Compound  Symmetry  Case  Functional  Largest shift of a host atom [Å]
Pd$_{9}$ZrCa$_{2}$  P4/mmm, No. 123  neutral point defect Zr$_\text{i}$, 24 atoms/cell  r2SCAN  1.042
CoRbO$_{6}$I  P312, No. 149  neutral point defect O$_\text{i}$, 27 atoms/cell  r2SCAN  0.810
ordered Ba$_{0.75}$Sr$_{0.25}$Au  Im$\bar{3}$m, No. 229  neutral point defect N$_\text{i}$, 32 atoms/cell  r2SCAN  0.304
Al$_{2}$In$_{5}$PAs$_{6}$  Imm2, No. 44  neutral point defect H$_\text{i}$, 28 atoms/cell  r2SCAN  0.482